When C7H5BrN2S [#2] is calculated with r2SCAN+rVV10, the minimum C–H interatomic distance is 1.08 Å, the minimum C–N interatomic distance is 1.32 Å, the shortest C–C distance is 1.36 Å, the minimum C–S interatomic distance is 1.70 Å and the minimum C–Br interatomic distance is 1.88 Å.
When C12H12B2F4N4O [#4] is calculated with r2SCAN+rVV10, the minimum H–N interatomic distance is 1.01 Å, the minimum C–H interatomic distance is 1.08 Å, the minimum C–O interatomic distance is 1.30 Å, the minimum C–N interatomic distance is 1.31 Å, the minimum B–F interatomic distance is 1.37 Å and the shortest C–C distance is 1.38 Å.
When La4FeOS6 [#186] is calculated with DFT-r2SCAN, the minimum La–O interatomic distance is 2.35 Å, the minimum Fe–S interatomic distance is 2.45 Å and the minimum La–S interatomic distance is 2.84 Å.
We ran DFT-r2SCAN on CePdSb [#194] and found that its minimum Pd–Sb interatomic distance is 2.66 Å and its minimum Ce–Pd interatomic distance is 3.35 Å.
When Ca2ScPd4Sn3 [#115] is calculated with DFT-r2SCAN, the minimum Pd–Sn interatomic distance is 2.60 Å, the minimum Sc–Pd interatomic distance is 2.72 Å and the minimum Ca–Sn interatomic distance is 3.37 Å.
When Ba2Cu2Al3 [#12] is calculated with DFT-r2SCAN, the minimum Cu–Al interatomic distance is 2.52 Å and the minimum Ba–Cu interatomic distance is 3.28 Å.
When CsKCN2 [#8] is calculated with DFT-r2SCAN, the minimum C–N interatomic distance is 1.23 Å, the minimum K–N interatomic distance is 2.79 Å and the minimum Cs–N interatomic distance is 3.02 Å.
When RbSrRu2O8 [#12] is calculated with DFT-r2SCAN, the minimum Ru–O interatomic distance is 1.72 Å, the minimum Sr–O interatomic distance is 2.50 Å and the minimum Rb–O interatomic distance is 2.92 Å.
We ran r2SCAN+rVV10 on Rb3AcNp2S6 [C2/m] and found that its minimum Np–S interatomic distance is 2.85 Å, its minimum Ac–S interatomic distance is 2.98 Å and its minimum Rb–S interatomic distance is 3.29 Å.
We ran DFT-r2SCAN on RuTa3S6 [#182] and found that its minimum Ru–S interatomic distance is 2.39 Å and its minimum Ta–S interatomic distance is 2.46 Å.
We ran r2SCAN+U on Li6CoFe(CO3)2(PO4)2 [Pm] and found that its minimum C–O interatomic distance is 1.28 Å, its minimum P–O interatomic distance is 1.52 Å, its minimum Li–O interatomic distance is 1.86 Å, its minimum Co–O interatomic distance is 2.01 Å and its minimum Fe–O interatomic distance is 2.01 Å.
When ScTe3 [#11] is calculated with r2SCAN+rVV10, the shortest Te–Te distance is 2.72 Å and the minimum Sc–Te interatomic distance is 2.91 Å.
When CaGaGe [#194] is calculated with DFT-r2SCAN, the minimum Ga–Ge interatomic distance is 2.52 Å, the minimum Ca–Ga interatomic distance is 2.96 Å and the minimum Ca–Ge interatomic distance is 3.10 Å.
We ran DFT-r2SCAN on Ba2NiAsN [#123] and found that its minimum Ni–N interatomic distance is 1.75 Å, its minimum Ba–N interatomic distance is 2.93 Å and its minimum Ba–As interatomic distance is 3.41 Å.
We ran DFT-r2SCAN on Nb12MoSn3 [#47] and found that its shortest Nb–Nb distance is 2.48 Å, its minimum Nb–Mo interatomic distance is 2.87 Å and its minimum Nb–Sn interatomic distance is 2.94 Å.
When Ta5Ge3 [#193] is calculated with DFT-r2SCAN, the minimum Ta–Ge interatomic distance is 2.63 Å and the shortest Ta–Ta distance is 2.65 Å.
When CaHf3N4 [#194] is calculated with DFT-r2SCAN, the minimum Hf–N interatomic distance is 2.20 Å and the minimum Ca–N interatomic distance is 2.47 Å.
We ran DFT-r2SCAN on BaTiRhP2 [#119] and found that its minimum Rh–P interatomic distance is 2.43 Å, its minimum Ti–P interatomic distance is 2.43 Å and its minimum Ba–P interatomic distance is 3.40 Å.
When silver hexafluorogermanate [#14] is calculated with DFT-r2SCAN, the minimum Ge–F interatomic distance is 1.80 Å and the minimum Ag–F interatomic distance is 2.49 Å.
When Bi2Sn2Se5 [P-3m1] is calculated with r2SCAN+rVV10, the minimum Bi–Se interatomic distance is 2.85 Å and the minimum Sn–Se interatomic distance is 2.97 Å.
When V9Cr3B8 [P2/m] is calculated with DFT-r2SCAN, the shortest B–B distance is 1.79 Å, the minimum V–B interatomic distance is 2.23 Å and the minimum Cr–B interatomic distance is 2.26 Å.
We ran r2SCAN+rVV10 on C11H11I2N5O4 [#15] and found that its minimum C–H interatomic distance is 1.09 Å, its minimum C–O interatomic distance is 1.22 Å, its minimum C–N interatomic distance is 1.33 Å and its minimum N–I interatomic distance is 2.10 Å.
When Sr2Au3GaGe4 [#115] is calculated with DFT-r2SCAN, the minimum Au–Ge interatomic distance is 2.54 Å, the minimum Ga–Ge interatomic distance is 2.66 Å and the minimum Sr–Ge interatomic distance is 3.38 Å.
We ran r2SCAN+rVV10 on C18H14O [#2] and found that its minimum C–H interatomic distance is 1.08 Å, its minimum C–O interatomic distance is 1.23 Å and its shortest C–C distance is 1.36 Å.
When Mg4IrPdIn2 [P-6m2] is calculated with DFT-r2SCAN, the minimum Ir–In interatomic distance is 2.67 Å, the minimum Pd–In interatomic distance is 2.67 Å, the minimum Mg–Ir interatomic distance is 2.72 Å and the minimum Mg–Pd interatomic distance is 2.80 Å.
We ran DFT-r2SCAN on Cs2AgZn(SCN)5 [#31] and found that its minimum C–N interatomic distance is 1.17 Å, its minimum C–S interatomic distance is 1.61 Å, its minimum Zn–N interatomic distance is 1.94 Å, its minimum Ag–S interatomic distance is 2.57 Å and its minimum Cs–N interatomic distance is 3.06 Å.
We ran r2SCAN+rVV10 on CsNaHgTe2 [#119] and found that its minimum Hg–Te interatomic distance is 2.96 Å, its minimum Na–Te interatomic distance is 2.96 Å and its minimum Cs–Te interatomic distance is 3.98 Å.
When La2Ir2Al [#15] is calculated with DFT-r2SCAN, the minimum Ir–Al interatomic distance is 2.58 Å and the minimum La–Ir interatomic distance is 3.03 Å.
When ScZn4Ga [#191] is calculated with DFT-r2SCAN, the shortest Zn–Zn distance is 2.52 Å, the minimum Sc–Zn interatomic distance is 2.88 Å and the minimum Sc–Ga interatomic distance is 2.90 Å.
We ran r2SCAN+rVV10 on CsKIBr [#160] and found that its minimum K–Br interatomic distance is 3.35 Å, its minimum K–I interatomic distance is 3.50 Å and its minimum Cs–Br interatomic distance is 3.60 Å.
We ran DFT-r2SCAN on VNi2B4 [Immm] and found that its shortest B–B distance is 1.73 Å, its minimum Ni–B interatomic distance is 2.09 Å and its minimum V–B interatomic distance is 2.28 Å.
When CsSr2IO6 [R3] is calculated with DFT-r2SCAN, the minimum I–O interatomic distance is 1.89 Å, the minimum Sr–O interatomic distance is 2.41 Å and the minimum Cs–O interatomic distance is 2.80 Å.